First-principles data

Q: What does r2SCAN give for the (100) facet of Pb2AuI7 (space group P-1, triclinic) (thickness t = 4.3 Å)?
A: The average nearest-neighbor distance is 2.816 Å, the slab thickness between the outermost nuclei is 3.917 Å and the minimum atomic pair distance r_min is 2.648 Å.

Task: estimate the HSE06 result for a neutral Pt-on-Sc antisite in ScPt4Al3 (space group R-3m) (32-atom cell).
Answer: DOS within ~0.4 eV of EF 0.243 states/eV per atom